DFT results

the reaction Al(Me-amd)(C2H5)2* → Al(Me-amd)(C2H5)* + C2H5* on Al-terminated RuAl(100), Me-amd: N,N'-dimethylacetamidinate | harmonic transition-state theory on optB88-vdW//rev-vdW-DF2 (remark: the same calculation in rev-vdW-DF2 missed its lab check on barriers) | log₁₀ of the forward rate constant kf (s⁻¹) at 200 °C: 6.8 | log₁₀ of the forward rate constant kf (s⁻¹) at 300 °C: 7.7 | log₁₀ of the forward rate constant kf (s⁻¹) at 400 °C: 8.4 | log10 kb (s⁻¹ per site, unit coverages) at 300 °C: 5.4 | log10 of the reaction probability per incident gas molecule at 300 °C: 0.0
the product complex of the gas-phase reaction SiCl3(CH2CH2CH3) + Si(O)(OSiH3)3 → SiCl3(CHCH2CH3) + Si(OH)(OSiH3)3, doublet; second reactant: a molecular model of a non-bridging oxygen, which is an Si-O radical; surface modeled: silica | ωB97M-V//ωB97X-D3(BJ) (remark: not checked against measurements) | enthalpy relative to the separated reactants at 298 K: -126.8 kJ/mol
gaseous AlMe2Cl(OMe2) | PBE0-D3(BJ) | μ: 5.06 D | highest occupied molecular orbital eigenvalue, ε_HOMO: -7.19 eV | computed ε_LUMO − ε_HOMO: 6.75 eV | zero-point correction: 408.7 kJ/mol | standard entropy S° at 298 K: 444 J/(mol K) | strongest IR band position (harmonic): 729 cm-1
In-Ga-Zn oxide (amorphous, 3:1:1 metal atomic ratio), H atom (neighbours Zn at 1.68 Å (which has 3 O), In at 1.94 Å (5 O); nearest O at 2.19 and 2.50 Å) at interstitial H (charge -1; as H on metal; nearest metals Zn at 1.7 Å, In at 1.9 Å, Zn at 2.5 Å, Ga at 3.0 Å and In at 3.1 Å) | LAK on r2SCAN geometries (remark: such values missed their lab check, which had only other elements; a learned potential made the glass; usually not the lowest form at this charge; the sign means little, as η is near 1) | ²H C_Q: -0.037 MHz | asymmetry parameter η of the electric field gradient tensor: 1
Al₇InN₈ in Cm, No. 8, interstitial Cl (Clᵢ), ordered alloy | DD-RSH-CAM (remark: a lower state may be missing; not converged with the cell's size; a charge may not be stable; this method missed its lab check on levels) | no-phonon line energy for hole trapping by the defect in charge state -1: 3.72 eV | lattice relaxation energy for hole capture by the -1 charge state: 0.99 eV | mean phonon energy ħω for hole capture at q = -1: 68 meV | lower bound on the Huang–Rhys factor S for hole capture in charge state -1: 14.5 | classical barrier ΔEb for non-radiative hole capture in the -1 charge state: 1.88 eV | luminescence peak if a centre of charge -1 captures a hole radiatively: 2.73 eV
additional F atom in a-Ti₃₅Al₁₅N₅₀, in one cell, at the most stable site, with nearby atoms Al 1.82, Al 1.97, Ti 2.27 Å away, without zero-point energy | RPBE on rescaled r2SCAN geometries (remark: not checked against measurements; a learned potential made the glass) | absorption energy per atom at the most stable site relative to F₂ gas: -4.37 eV
Pd2Si in P-62m, antisite disorder, long-range order parameter 0.76, where 1 is ordered and 0 random | PBEsol (remark: the lattice partly rebuilt itself on relaxing; a cell changed shape, which a film might not allow; not fully relaxed) | typical nearest-neighbour Si–Si separation: 2.90 Å | typical nearest-neighbor distance from Si to Pd: 2.37 Å | typical nearest-neighbour Pd–Pd separation: 2.75 Å
clean Ru(0001) surface, surface Ru atom (bonded to 9 Ru, and to Cl and Mo of the adsorbate; 0.1 Å above the adsorbate-free surface's top heavy atom) beside the adsorbed product of the step MoO2Cl2 → MoOCl2* + O*, adsorbate coverage of 0.99 per nm² | RPBE ΔSCF on r2SCAN+rVV10 geometries (remark: its lab check passed, but had no case like this; the product may have lower forms) | BE(Ru 3d5/2) relative to the Fermi edge with single-line experimental calibration: 279.82 eV | Ru 3d5/2 BE shift from the substrate signal: -0.17 eV
α-cristobalite SiO₂(101) surface with 4.9 Si-CH₃ groups per nm², Cl atom (bonded to Al; one of 3 alike) of intact adsorbed AlCl3, adsorbate coverage of 0.61 per nm² | r2SCAN ΔSCF on r2SCAN+rVV10 geometries (remark: not checked against measurements) | ΔBE(Cl 2p3/2) vs. Cl bonded to Al in AlCl₃(g): -2.47 eV | initial-state Cl 2p3/2 chemical shift referenced to Al-bonded Cl in the free AlCl₃ molecule: -1.60 eV | final-state contribution to the Cl 2p3/2 core-level shift relative to Cl bonded to Al in gas-phase AlCl₃: -0.87 eV
zirconium trialuminide in Pm3̄m, No. 221, zirconium-on-aluminum-site plus aluminum monovacancy pair | RPBE (remark: the same calculation in r2SCAN missed its lab check on diffusion in compounds) | effective defect formation energy in the stoichiometric compound at 300 °C: 1.37 eV
gas-phase ion-pair formation e⁻ + SiF(OEt) → Si(OEt)⁺ + F⁻ + e⁻ | r2SCAN-D4//ωB97X-D3(BJ) (remark: not checked against measurements) | reaction threshold energy from thermochemistry at 0 K: 9.36 eV
Cl⁻-induced cleavage of the Ge–O bond in a Ge(OH)₃-OSiH₃ cluster representing the oxide of SiGe in water, with 3 extra explicit water molecules and 1 M etchant, via an associative route | PBE0-D3(BJ)/SMD//B3LYP-D4 (remark: this method missed its lab check) | ΔGRC relative to isolated reactants (T = 25 °C): 2.6 kJ/mol | free energy of the Ge–Cl bond-forming transition state TS1 relative to the isolated reactants at 25 °C: 35.1 kJ/mol | ΔG(INT) vs. separated reactants (adduct, 25 °C): 31.7 kJ/mol | Gibbs energy of the Ge–O cleavage transition state (TS2) at 25 °C measured from the reactants at infinite separation: 76.4 kJ/mol | ΔG of the product complex vs. separated reactants (25 °C): 37.0 kJ/mol
fluorinated bixbyite Y2O3(111), with 3.1 F per nm², reaction Y* + 3 F* + 3 Sn(acac)2(g) → Y vacancy + Y(acac)3(g) + 3 SnF(acac)(g) at a top Y atom (originally bonded to 3 O and 3 F), 1.94 nm² cell | HSE06-D3(BJ)//r2SCAN+rVV10 (remark: r2SCAN+rVV10 missed its lab check on which materials etch) | overall reaction energy per atom removed: 6.41 eV
the 180° domain wall on (110) in polar orthorhombic (Pca21) Hf0.5Zr0.5O2, with the tetragonal pattern reversed and the polar layers in register, cations ordered in planes that alternate along b | PBEsol (remark: not checked against measurements) | domain wall energy density: 159.4 mJ/m² | barrier for the whole domain wall to move one step, with oxygen crossing the cation plane: 54.5 mJ/m² | ΔP_wall, oxygen crossing the cation plane: 133.8 μC cm⁻²
beta-trisilicon tetranitride, N-site Sb (Sb_N), charge -1, spin 1/2, on the N site with 3 Si at a mean 1.74 Å, about Cs symmetry, nucleus: N with 3 Si at 1.76 to 1.77 Å, 2.36 Å from the atom with the most spin | HSE06 (remark: this charge is never the stable one) | isotropic hyperfine parameter A_iso of ¹⁴N: 5.76 MHz | axial part b of the ¹⁴N hyperfine interaction (A∥ = a_iso + 2b): 1.54 MHz | ¹⁴N NQCC: -1.55 MHz | ηQ: 0.22 | Voronoi atomic spin population ρ: 0.042 electrons | s-orbital spin population in the atom's PAW sphere: 0.002 electrons
dissociative electron ionisation of an isolated SiFClBr₂ molecule giving neutral SiFClBr, Br⁺ and 2 outgoing electrons | PBE0-D3(BJ)//ωB97X-D3(BJ) (remark: not checked against measurements) | reaction threshold energy from thermochemistry at 0 K: 15.65 eV
In-Ga-Zn oxide (amorphous, 1:2:1 metal atomic ratio), O atom (bonded to 1 In, 1 Ga and 2 Zn; 3.18 Å from the defect) at interstitial H (charge -1; as a hydroxyl; nearest metals Ga at 2.4 Å, Zn at 2.5 Å, Zn at 2.5 Å, In at 2.6 Å and Ga at 2.8 Å) | r2SCAN (remark: not checked against measurements; a learned potential made the glass; metals trap two of the electrons, and in HSE06 such forms are almost never as stable as charge +1; without the cell's charged background, about 0.2 eV higher per unit of positive charge; with the core hole its sign may differ) | initial-state O 1s binding energy relative to the average for oxygen in the defect-free film: 0.49 eV | initial-state oxygen 1s core-electron binding energy minus that of the same atom without the defect: -0.15 eV
surface reaction CH₃CH₂CH₂C_ads → CH₃CH₂CHC_ads + H_ads on NiAl(110), Al/Ni termination | RPBE//rev-vdW-DF2 | forward barrier Ea,fwd, referenced to the adsorbed reactant: 0.93 eV
adlayer of acac on Sc/Si-terminated ScSi(010) (axes c < a < b), 1.16 nm² cell, acac: acetylacetonate | r2SCAN+rVV10//rev-vdW-DF2 (remark: not checked against measurements; lies above a mixture of thinner and denser layers in rev-vdW-DF2) | average formation energy per adsorbate at a coverage of 1.7 nm⁻², relative to gas-phase CH₄, H₂O and H₂: 2.69 eV
the gas-phase dissociation TaH2F⁺ → TaHF⁺ + H | ωB97M-V//ωB97X-D3(BJ) (remark: not checked against measurements) | dissociation energy at 0 K: 2.98 eV
amorphous In-Ga-Zn oxide (In:Ga:Zn = 1:3:6), Ga atom (with a share of the trapped electrons; neighbours O at 1.89, 1.92 and 1.97 Å; nearest metal Ga at 2.41 Å; 1.69 Å from the defect) at an O vacancy holding one H (charge -1; as H on metal; the missing O was bonded to 1 In, 2 Ga and 1 Zn; nearest metals Ga at 1.7 Å, Ga at 1.7 Å, Zn at 1.9 Å, In at 2.6 Å and Ga at 3.2 Å) | r2SCAN (remark: a learned potential made the glass; metals trap two of the electrons, and in HSE06 such forms are almost never as stable as charge +1) | change in s-orbital occupation in the atomic sphere relative to the same atom in the defect-free structure: 0.12
an isolated pair of neutral Ti and Bi atoms, lowest electronic state found, classical scattering by the repulsive part of the potential, by centre-of-mass energy | scalar-relativistic CCSD(T) (remark: not checked against measurements; a point of its curve is missing) | momentum-transport cross section for collisions at 100 eV: 5.10 Å² | momentum-transport cross section for collisions at 300 eV: 3.11 Å² | momentum-transport cross section for collisions at 1000 eV: 1.66 Å² | momentum-transport cross section for collisions at 3000 eV: 0.878 Å²
molybdenum in Im3̄m, No. 229, substitutional Ca (Ca_Mo) | r2SCAN | Ω_rel (supercell size: 216 sites): 6.1 Å³ | d_min(defect–Mo): 2.81 Å | net atomic charge of the Ca defect atom from Bader analysis: 1.05 e
adsorbed iodine atom on HfSi(210) with Si termination (unit cell with b < c < a) | optB88-vdW//rev-vdW-DF2 (remark: the same calculation in rev-vdW-DF2 missed its lab check) | E_ads (negative if bound): -2.98 eV | E_form using HI gas and H₂ gas as references: -1.90 eV